First-principles data

Q: What does r2SCAN+rVV10 give for orthorhombic Cs₂Mg₃SiAs₄ [C222, orthorhombic]?
A: The electron effective mass is 0.51 m_e.

Q: What does r2SCAN+rVV10 shifted to the HSE06 gap give for monoclinic CaSnCl₄ (calcium tin chloride) [C2/m, monoclinic]?
A: The refractive index at 589 nm (nearly perpendicular to the bc plane) is 1.92, the refractive index at 589 nm (along b) is 2.01 and the refractive index at 589 nm (at 4° from c) is 2.04.

Q: What does DFT (r2SCAN) give for YRuIrSi2 [I-4m2]?
A: The formation energy is -1.1 eV/atom.

Q: What does hybrid DFT (HSE06) give for triclinic V₄O₅F₇ [P1, triclinic]?
A: The computed least direct gap is 2.59 eV.